Calculated properties

We ran rev-vdW-DF2//r2SCAN+rVV10 on AlHMe2 adsorbed on α-quartz SiO2(0001) with 9.7 geminal silanols per nm² (coverage 0.70 per nm², intact) (remark: the same calculation in r2SCAN+rVV10 missed its lab check; counts from the monomer, though the vapour can be largely dimers) and found that its ΔE_ads (negative means binding) is -1.07 eV.
We ran RPBE-D3//r2SCAN+rVV10 on GaMe3 adsorbed on a free monolayer of MoS2, with one top S in 16 missing (associative (non-dissociative) adsorption at 0.72 nm⁻²) (remark: not checked against measurements) and found that its ΔE_ads (negative means binding) is -0.62 eV.